Within LDA, Ca4BiTeSBr (I-4m2) (remark: doubtful: it includes the strain energy of another functional's geometry) is found to have a formation energy referenced to the I4/mmm phases of Ca$_4$BiTe$_2$Br and Ca$_4$BiS$_2$Br of 3.252 meV per atom.